Compound & Symmetry & Functional & Theoretical band-gap energy [eV] \\
\hline
Bi₃B₄Br₅ & R3 & r2SCAN+rVV10 & 1.42 \\
Wadsley–Roth Nb₁₂WO₃₃ & - & hybrid DFT (HSE06) & 3.44 \\